{"compound": "CsTlMn₂Cl₆", "space_group": "C2/c, No. 15", "method": "r2SCAN+U+rVV10", "electron band mass [m_0]": 3.20}
{"compound": "Rb₂AgCrCl₆", "space_group": "Fm3̄m, No. 225", "method": "r2SCAN+U+rVV10", "electron band mass [m_0]": 0.92}
{"compound": "CH₃Cl₃Sn", "space_group": "Pnma, No. 62", "method": "r2SCAN+rVV10", "electron band mass [m_0]": 0.78}
{"compound": "RbGdCdS3", "space_group": "Cmcm", "method": "r2SCAN+rVV10", "electron band mass [m_0]": 19.00}
{"compound": "FrPH", "space_group": "P1", "method": "r2SCAN+rVV10", "electron band mass [m_0]": 0.48}
{"compound": "CsICl₃", "space_group": "I4/mmm, No. 139", "method": "r2SCAN+rVV10", "electron band mass [m_0]": 0.53}
{"compound": "CuCoSiS₄", "space_group": "Imma, No. 74", "method": "DFT (r2SCAN)", "electron band mass [m_0]": 0.78}
{"compound": "Cs₂NaMn(CN)₆", "space_group": "P2₁/c, No. 14", "method": "DFT (r2SCAN)", "electron band mass [m_0]": 19.00}